Q: What does MACE-MPA-0 (machine-learned potential) give for Lu2O2Cl5 (Cmmm)?
A: The volume is 26 Å³ per atom.

Q: What does GGA-PBEsol give for cubic Al1 Fe2 Hf1 (Fm-3m, no. 225) (+1% uniaxial strain along [110])?
A: The volume is 13 Å³ per atom.

Q: What does Stillinger-Weber (force field) give for rhombohedral Cd5 Hg2 Te7 (R3m, no. 160) (+3% biaxial strain in the (0001) plane)?
A: The volume is 35 Å³ per atom.

Q: What does SevenNet-l3i5 (machine-learned potential) give for tetragonal Cs4 N8 Nb3 Ta1 (P-4, no. 81)?
A: The volume is 22 Å³ per atom.